{"compound": "Ga4Al4Sb7As", "space_group": "R3m", "method": "DFT-PBEsol", "volume [Å³/atom]": 28.1}
{"compound": "zinc-blende GaN", "space_group": "F-43m", "system": "(110) surface, 9.5 Å film", "experiment": "GaN (P63mc): electron affinity 4.06 eV (approximate)", "method": "DFT-PBEsol", "electron affinity [eV]": 4.24}
{"compound": "anatase TiO2(110) surface", "space_group": "I41/amd", "system": "5.3 Å thin film", "experiment": "TiO2 (anatase, I41/amd): ionisation energy 7.3 eV (valence band maximum relative to vacuum)", "method": "DFT-PBE", "ionization potential [eV]": 7.22}
{"compound": "SnGeSeTe", "space_group": "R3m", "system": "(11-20) surface, 6.3 Å film", "method": "PET-OMAD-S (machine-learned potential)", "surface energy [J/m2]": 0.49}
{"compound": "ordered Mg0.8Zn0.2S(100) surface", "space_group": "C2/m", "system": "15.9 Å thin film", "method": "DFT-r2SCAN", "calculated band gap [eV]": 1.69}
{"compound": "AlCu2Ti(110) surface", "space_group": "P4mm", "system": "10.3 Å thin film", "method": "DFT-PBEsol", "remark": "doubtful: it includes the strain energy of another functional's geometry", "surface energy [J/m2]": 1.95}
{"compound": "GeSb2Se4", "system": "isolated sheet", "method": "vdW-DF2", "remark": "doubtful", "ionization potential [eV]": 4.96}
{"compound": "Ti2ZnMgO6", "space_group": "R3", "method": "vdW-DF-cx", "remark": "doubtful: it includes the strain energy of another functional's geometry", "energy of mixing from ZnTiO3 and MgTiO3 in the R-3 structure [meV/atom]": -2.573}